First-principles data

r2SCAN+SOC run on ordered Ta0.5Nb0.5C (P4/nmm) (remark: doubtful: it includes the strain energy of another functional's geometry) finished: enthalpy of formation = -0.7 eV per atom
rev-vdW-DF2 run on Co7Ge3Si (P3m1) (remark: doubtful: it includes the strain energy of another functional's geometry) finished: enthalpy of formation = -0.2 eV per atom
PET-OMAD-S (machine-learned potential) run on Ag2 Ba1 Y1 (P4/mmm) finished: enthalpy of formation = -0.2 eV per atom
r2SCAN+SOC run on Au1 Ga1 Zr1 (F-43m) (remark: doubtful: it includes the strain energy of another functional's geometry) finished: enthalpy of formation = -0.7 eV per atom
DFT-PBEsol run on Cu5 Ni2 Pt1 (I4/mmm) finished: enthalpy of formation = 0.0 eV per atom
SevenNet-0 (machine-learned potential) run on BaAgF6 (R-3m) finished: enthalpy of formation = -2.0 eV per atom
r2SCAN+SOC run on VIr5 (Cmmm) (remark: doubtful: it includes the strain energy of another functional's geometry) finished: enthalpy of formation = -0.4 eV per atom
PET-OMat-S (machine-learned potential) run on Co1 Ni2 W1 (I4/mmm) finished: enthalpy of formation = -0.1 eV per atom
PBEsol+D3(BJ) run on Na1 Rb1 Se1 (P4/nmm) (remark: doubtful: it includes the strain energy of another functional's geometry) finished: enthalpy of formation = -1.1 eV per atom
DFT-HSE06 run on NaSrGaF6 (P312) finished: enthalpy of formation = -3.3 eV per atom
optPBE-vdW run on Hf2Co3Ge (P63/mmc) (remark: doubtful: it includes the strain energy of another functional's geometry) finished: enthalpy of formation = -0.5 eV per atom
PET-OMAD-S (machine-learned potential) run on Ag2ZnGeSe3Te (Amm2) finished: enthalpy of formation = -0.2 eV per atom
DFT-r2SCAN run on Al1 In2 P1 Sb2 (Pm) finished: enthalpy of formation = -0.3 eV per atom
DFT-HSE06 run on As1 F5 K2 O1 (I4mm) finished: enthalpy of formation = -2.4 eV per atom
r2SCAN+rVV10 run on CoPtF6 (P-31c) finished: enthalpy of formation = -1.9 eV per atom
DFT-r2SCAN run on O1 S5 W2 (I4/mmm) finished: enthalpy of formation = -0.4 eV per atom